DFT results

thermal ALD of Al3Ti on Al-terminated Al3Ti(110) from Ti(N(CH3)2)2Cl2, then AlH(CH3)2, doses: 10 Pa for 2 s then 100 Pa for 10 s, with 5 s purges by a mean-field microkinetic model on optB88-vdW//rev-vdW-DF2 (worse than guessing on published processes) (remark: this model missed its lab check; growth from the precursor alone may be false; the model has no sink for the precursor's carbon, so any that stays limits growth; saturation is unsure, as dense layers rebuild the surface; the cycles deposit an excess of the co-reactant's metal, off the film's composition, with solid AlN favoured; the co-reactant alone keeps depositing its own metal; may be a numerical spike) => net Al gain per ALD cycle at a substrate temperature of 100 °C 120 atoms/nm², net Ti gain per ALD cycle at a substrate temperature of 100 °C 0.40 atoms/nm²
thermal ALD of RuAl on Al-terminated RuAl(100) from RuCp2, then AlH(CH3)2, doses: 10 Pa for 2 s then 100 Pa for 10 s, with 5 s purges by a mean-field microkinetic model on r2SCAN+rVV10//rev-vdW-DF2 (worse than guessing on published processes) (remark: this model missed its lab check; the model has no sink for the precursor's carbon, so any that stays limits growth; no growth of RuAl, with solid C favoured; that may be false, as this functional puts deposition too far uphill; not yet steady) => net Al gain per ALD cycle at a substrate temperature of 100 °C 0.00 atoms/nm², net Ru gain per ALD cycle at a substrate temperature of 100 °C 0.00 atoms/nm²
thermal ALD of Al3Sc on Al/Sc-terminated Al3Sc(111) from ScCp3, then Al(C2H5)3, doses: 10 Pa for 2 s then 100 Pa for 10 s, with 5 s purges by a mean-field microkinetic model on rev-vdW-DF2 (worse than guessing on published processes) (remark: this model missed its lab check; the precursor already loosens a ligand as it lands; the model has no sink for the precursor's carbon, so any that stays limits growth; no growth of Al3Sc, with solid C favoured; that may be false, as this functional puts deposition too far uphill) => net Al gain per ALD cycle at a substrate temperature of 100 °C 0.00 atoms/nm², net Sc gain per ALD cycle at a substrate temperature of 100 °C 0.00 atoms/nm², net Al gain per ALD cycle at a substrate temperature of 200 °C 0.00 atoms/nm², net Sc gain per ALD cycle at a substrate temperature of 200 °C 0.00 atoms/nm², net Al gain per ALD cycle at a substrate temperature of 300 °C 0.00 atoms/nm², net Sc gain per ALD cycle at a substrate temperature of 300 °C 0.00 atoms/nm²
thermal ALD of RhAl on Al/Rh-terminated RhAl(110) from Rh(C2H4)2Cp, then Al(N(CH3)2)3, then H2, doses: 10 Pa for 2 s then 100 Pa for 10 s then 100 Pa for 10 s, with 5 s purges by a mean-field microkinetic model on rev-vdW-DF2 (worse than guessing on published processes) (remark: this model missed its lab check; the model has no sink for the precursor's carbon, so any that stays limits growth; by-products leave only because the model's crowding weakens their binding; growth, off the film's composition; the co-reactant alone keeps depositing its own metal) => net Al gain per ALD cycle at a substrate temperature of 400 °C 10 atoms/nm², net Rh gain per ALD cycle at a substrate temperature of 400 °C 1.9 atoms/nm²
thermal ALD of TiAl on Al-terminated γ-TiAl(110) from Ti(CH3)Cl3, then Al(CH3CH(CH2)CH3)3, doses: 10 Pa for 2 s then 100 Pa for 10 s, with 5 s purges by a mean-field microkinetic model on r2SCAN+rVV10//rev-vdW-DF2 (worse than guessing on published processes) (remark: this model missed its lab check; growth from the precursor alone may be false; the model has no sink for the precursor's carbon, so any that stays limits growth; saturation is unsure, as dense layers rebuild the surface; the slab's lower magnetic state isn't used; the cycles deposit an excess of the co-reactant's metal, off the film's composition, with solid TiC favoured; the amount may depend on the film's assumed reach; the precursor alone deposits more if its residues can form a compound) => net Al gain per ALD cycle at a substrate temperature of 300 °C 54 atoms/nm², net Ti gain per ALD cycle at a substrate temperature of 300 °C 18 atoms/nm²
thermal ALD of IrAl on Al/Ir-terminated IrAl(110) from Ir(C2H4)2Cp, then AlH3(N(CH3)3), doses: 10 Pa for 2 s then 100 Pa for 10 s, with 5 s purges by a mean-field microkinetic model on rev-vdW-DF2 (worse than guessing on published processes) (remark: this model missed its lab check; the model has no sink for the precursor's carbon, so any that stays limits growth; the cycles deposit an excess of the co-reactant's metal, with solid AlN favoured; the co-reactant alone keeps depositing its own metal) => net Al gain per ALD cycle at a substrate temperature of 100 °C 2.0 atoms/nm², net Ir gain per ALD cycle at a substrate temperature of 100 °C 0.0055 atoms/nm²
thermal ALD of NiAl on Al/Ni-terminated NiAl(110) from Ni(tmeda)Cl2, then AlCl3, then H2, doses: 10 Pa for 2 s then 100 Pa for 10 s then 100 Pa for 10 s, with 5 s purges, tmeda: tetramethylethylenediamine by a mean-field microkinetic model on r2SCAN+rVV10//rev-vdW-DF2 (worse than guessing on published processes) (remark: this model missed its lab check; the model has no sink for the precursor's carbon, so any that stays limits growth; the precursor may be bound too weakly, as this method favours another spin; no growth of NiAl, with solid AlN favoured; that may be false, as this functional puts deposition too far uphill; not yet steady) => net Al gain per ALD cycle at a substrate temperature of 300 °C 0.00 atoms/nm², net Ni gain per ALD cycle at a substrate temperature of 300 °C 0.029 atoms/nm²
thermal ALD of Al₃Ta on Al-terminated Al₃Ta(110) using TaCl₅, Al(CH₃)₃ and H₂ in sequence, doses: 10 Pa for 2 s then 100 Pa for 10 s then 100 Pa for 10 s, with 5 s purges by a mean-field microkinetic model on optB88-vdW//rev-vdW-DF2 (worse than guessing on published processes) (remark: this model missed its lab check; saturation is unsure, as dense layers rebuild the surface; growth, with solid TaC favoured; the amount may depend on the film's assumed reach; the co-reactant alone keeps depositing its own metal) => net Al gain per ALD cycle at a substrate temperature of 400 °C 11 atoms/nm², net Ta gain per ALD cycle at a substrate temperature of 400 °C 5.3 atoms/nm²